{"formula": "a shorted capacitor of wurtzite AlN (0001) between N-ended TiN(111) electrodes", "case": "8 cation planes thick, rock-salt TiN strained to fit the film, abrupt single-domain model, at the interface that the polarization points toward", "xc": "r2SCAN+rVV10", "remark": "not checked against measurements; an electrode reconstructed", "area-normalised count of contacts from film aluminum to electrode nitrogen [per nm²]": 12.0, "smallest interatomic separation between film-side Al and electrode-side N [Å]": 1.89, "avg. contact length, film Al to electrode N [Å]": 1.89, "area-normalised count of contacts from film aluminum to electrode titanium [per nm²]": 24.0, "smallest interatomic separation between film-side Al and electrode-side Ti [Å]": 3.35, "avg. contact length, film Al to electrode Ti [Å]": 3.36}
{"formula": "TaN/Al0.67Sc0.33N/TaN stack in short circuit ((0001)-oriented wurtzite film, N-terminated (111) electrodes)", "case": "thickness: 8 cation planes, alloy ordering: zigzag chains of the minority cation, electrodes: B1 TaN strained to the film, model: abrupt, single-domain, interface: the one P points to", "xc": "r2SCAN+rVV10", "remark": "not checked against measurements; the electrode is strained by up to 5.4%; an electrode reconstructed", "area-normalised count of contacts from film aluminum to electrode nitrogen [per nm²]": 7.2, "smallest interatomic separation between film-side Al and electrode-side N [Å]": 1.92, "avg. contact length, film Al to electrode N [Å]": 1.92, "area-normalised count of contacts from film scandium to electrode nitrogen [per nm²]": 3.6, "smallest interatomic separation between film-side Sc and electrode-side N [Å]": 2.12, "avg. contact length, film Sc to electrode N [Å]": 2.12}
{"formula": "wurtzite-phase Al0.67Sc0.33N (0001) layer between two grounded N-terminated WN (0001) contacts", "case": "8 cation planes thick, ordered alloy with zigzag chains of the rarer cation, NiAs-type WN strained to fit the film, abrupt single-domain model, at the interface that the polarization points toward", "xc": "r2SCAN+rVV10", "remark": "not checked against measurements; an electrode reconstructed", "area-normalised count of contacts from film aluminum to electrode nitrogen [per nm²]": 7.2, "smallest interatomic separation between film-side Al and electrode-side N [Å]": 2.04, "avg. contact length, film Al to electrode N [Å]": 2.05, "area-normalised count of contacts from film scandium to electrode nitrogen [per nm²]": 7.2, "smallest interatomic separation between film-side Sc and electrode-side N [Å]": 2.28, "avg. contact length, film Sc to electrode N [Å]": 2.31}